First-principles data

sinoite (disilicon dinitride oxide), Ti-on-Si substitution, charge -1, spin 1/2, about C1 symmetry, nucleus: Si with 1 O at 1.63 Å and 3 N at 1.67 to 1.74 Å, 3.23 Å from the atom with the most spin by HSE06 (remark: the isotropic part lacks core polarization) → weakest principal silicon-29 hyperfine coupling -29.5 MHz, median-magnitude eigenvalue of A(²⁹Si) -29.9 MHz, largest-magnitude principal value of the ²⁹Si hyperfine tensor -34.1 MHz
quartz (silica) (space group P3_221), B-on-Si substitution complexed with Cu in an interstitial position, charge -1, spin 1/2, about C2 symmetry, nucleus: Si with 4 O at 1.65 to 1.71 Å and 1 Cu at 2.34 Å, 2.34 Å from the atom with the most spin by HSE06 (remark: this charge is never the stable one; the isotropic part lacks core polarization) → weakest principal silicon-29 hyperfine coupling -288 MHz, median-magnitude eigenvalue of A(²⁹Si) -294 MHz, largest-magnitude principal value of the ²⁹Si hyperfine tensor -357 MHz